crystal & functional & remark & result \\
\hline
I-42d AgAlSe2 (101)/P213 FeSi (100) interface & r2SCAN+rVV10 with HSE06 band edges & - & band offset VBM(AgAlSe2) − VBM(FeSi) -0.189 eV; band offset CBM(AgAlSe2) − CBM(FeSi) 0.668 eV \\
Fm-3m NaCl (100)/R-3m Al4C3 (0001) interface & r2SCAN+rVV10 with HSE06 band edges & - & band offset VBM(NaCl) − VBM(Al4C3) -3.29 eV; band offset CBM(NaCl) − CBM(Al4C3) 1.25 eV \\
Cmc21 Gd3GaO6 (110)/Pnma GeS (100) interface, fit 2 & r2SCAN+rVV10 with HSE06 band edges & 4f levels left out & band offset VBM(Gd3GaO6) − VBM(GeS) -2.72 eV; band offset CBM(Gd3GaO6) − CBM(GeS) 0.919 eV \\
Pm-3m Ca3PN (110)/Pm-3m SrTiO3 (110) interface, fit 3 & r2SCAN+rVV10 with HSE06 band edges & - & band offset VBM(Ca3PN) − VBM(SrTiO3) 3.29 eV; band offset CBM(Ca3PN) − CBM(SrTiO3) 1.57 eV \\
R-3m RbSmO2 (10-14)/F-43m BP (110) interface & r2SCAN+rVV10 with HSE06 band edges & 4f levels left out & band offset VBM(RbSmO2) − VBM(BP) -0.0692 eV; band offset CBM(RbSmO2) − CBM(BP) 2.87 eV \\
P42/mnm SnO2 (100)/P4/nmm LiOH (001) interface & r2SCAN+rVV10 with HSE06 band edges & - & band offset VBM(SnO2) − VBM(LiOH) -2.22 eV; band offset CBM(SnO2) − CBM(LiOH) -5.55 eV \\
P42/nmc ZrO2 (001)/Pnma Sr3SiO (010) interface & r2SCAN+rVV10 with HSE06 band edges & - & band offset VBM(ZrO2) − VBM(Sr3SiO) -5.30 eV; band offset CBM(ZrO2) − CBM(Sr3SiO) -0.288 eV \\
P42/mnm MgF2(110) on R-3m Bi2GeTe4(0001) & r2SCAN+rVV10 with HSE06 band edges & - & band offset VBM(MgF2) − VBM(Bi2GeTe4) -6.09 eV; band offset CBM(MgF2) − CBM(Bi2GeTe4) 3.20 eV \\
Pnma NdBO3 (100)/Pna21 LiB3O5 (210) interface & r2SCAN+rVV10 with HSE06 band edges & 4f levels left out & band offset VBM(NdBO3) − VBM(LiB3O5) 0.915 eV; band offset CBM(NdBO3) − CBM(LiB3O5) -1.08 eV \\
P42/mnm SnO2(100) on P-4m2 AlInP2(112) [zincblende (110)] & r2SCAN+rVV10 with HSE06 band edges & - & band offset VBM(SnO2) − VBM(AlInP2) -2.84 eV; band offset CBM(SnO2) − CBM(AlInP2) -2.18 eV \\
Pmc21 AlInN2(100) [wurtzite (11-20)] on P-4m2 AlGaAs2(112) [zincblende (110)] & r2SCAN+rVV10 with HSE06 band edges & - & band offset VBM(AlInN2) − VBM(AlGaAs2) -0.925 eV; band offset CBM(AlInN2) − CBM(AlGaAs2) -0.160 eV \\
P6322 CaTa4O11 (11-20)/Fdd2 Sr3P4 (110) interface & r2SCAN+rVV10 with HSE06 band edges & - & band offset VBM(CaTa4O11) − VBM(Sr3P4) -3.81 eV; band offset CBM(CaTa4O11) − CBM(Sr3P4) -0.356 eV \\
P63/mmc BN(0001) on Pmc21 ScAlN2(010) [wurtzite (10-10)] & r2SCAN+rVV10 with HSE06 band edges & - & band offset VBM(BN) − VBM(ScAlN2) -1.86 eV; band offset CBM(BN) − CBM(ScAlN2) -0.558 eV \\
Pnma BiCuS2 (001)/P-3m1 CaCd2P2 (0001) interface & r2SCAN+rVV10 with HSE06 band edges & - & band offset VBM(BiCuS2) − VBM(CaCd2P2) -1.03 eV; band offset CBM(BiCuS2) − CBM(CaCd2P2) -1.44 eV \\
Pnnm RuP2 (001)/P63/mmc WSe2 (0001) interface, fit 2 & r2SCAN+rVV10 with HSE06 band edges & - & band offset VBM(RuP2) − VBM(WSe2) 0.209 eV; band offset CBM(RuP2) − CBM(WSe2) -0.161 eV \\
P42/mnm MgF2 (100)/P-3m1 PtS2 (0001) interface & r2SCAN+rVV10 with HSE06 band edges & - & band offset VBM(MgF2) − VBM(PtS2) -5.24 eV; band offset CBM(MgF2) − CBM(PtS2) 3.20 eV \\
I-42d AgAlSe2 (101)/R-3m SrCN2 (01-12) interface & r2SCAN+rVV10 with HSE06 band edges & - & band offset VBM(AgAlSe2) − VBM(SrCN2) 0.978 eV; band offset CBM(AgAlSe2) − CBM(SrCN2) -1.12 eV \\
R-3m Bi2GeTe4(0001) on R3m MoS2(0001) & r2SCAN+rVV10 with HSE06 band edges & - & band offset VBM(Bi2GeTe4) − VBM(MoS2) 0.547 eV; band offset CBM(Bi2GeTe4) − CBM(MoS2) -0.521 eV \\
Fd-3m MgSc2S4 (100)/Fm-3m LiBr (100) interface & r2SCAN+rVV10 with HSE06 band edges & - & band offset VBM(MgSc2S4) − VBM(LiBr) 0.956 eV; band offset CBM(MgSc2S4) − CBM(LiBr) -2.57 eV \\
R-3m KNdS2 (0001)/R-3m Sb2Te2Se (0001) interface & r2SCAN+rVV10 with HSE06 band edges & 4f levels left out & band offset VBM(KNdS2) − VBM(Sb2Te2Se) 0.336 eV; band offset CBM(KNdS2) − CBM(Sb2Te2Se) 3.20 eV \\
Ibam SiS2(010) on Cmcm Sr3Sn2O7(100), fit 2 & r2SCAN+rVV10 with HSE06 band edges & - & band offset VBM(SiS2) − VBM(Sr3Sn2O7) -1.77 eV; band offset CBM(SiS2) − CBM(Sr3Sn2O7) -2.02 eV \\
F-43m ErAuSn (110)/Pbam PbZrO3 (100) interface & r2SCAN+rVV10 with HSE06 band edges & 4f levels left out & band offset VBM(ErAuSn) − VBM(PbZrO3) 2.09 eV; band offset CBM(ErAuSn) − CBM(PbZrO3) -1.42 eV \\
P42/mnm FeF2 (001)/Fm-3m MgO (100) interface, fit 2 & r2SCAN+rVV10 with HSE06 band edges & - & band offset VBM(FeF2) − VBM(MgO) 1.76 eV; band offset CBM(FeF2) − CBM(MgO) -1.22 eV \\
P-3m1 BaMg2P2(0001) on P63/mmc MoSe2(0001), fit 2 & r2SCAN+rVV10 with HSE06 band edges & - & band offset VBM(BaMg2P2) − VBM(MoSe2) 0.741 eV; band offset CBM(BaMg2P2) − CBM(MoSe2) 1.10 eV \\